r²SCAN run on CsGaSe2 (space group I-4m2) finished: calculated least direct gap = 1.53 eV
r2SCAN+rVV10 run on monoclinic Ag2CdSnSe2S2 (space group No. 4) finished: shear modulus = 12 GPa, Young's modulus = 33 GPa
the study of doping limits (r2SCAN, against HSE06's band edges) run on rhombohedral InGaO3 (space group No. 148) finished: p-type doping limit above the valence-band top = 1.38 eV, n-type doping limit below the conduction-band bottom = -1.12 eV
r2SCAN+rVV10 run on rhombohedral Ca2BiI (space group No. 166) finished: density = 4.92 g/cm³, energy above competing phases = 25 meV/atom, cohesive energy = 3.46 eV/atom
HSE run on KYZrO4 (space group Pbcm) finished: calculated band gap = 5.06 eV
r²SCAN run on CuZnAl (space group F-43m) finished: shear modulus = 30.9 GPa, Young's modulus = 84 GPa
r²SCAN run on Hf2TaNbC4 (space group Imma) finished: shear modulus = 215 GPa, Young's modulus = 516 GPa
r²SCAN run on rhombohedral Y3InAs2Te2 (space group No. 166) finished: formation energy = -1.46 eV per atom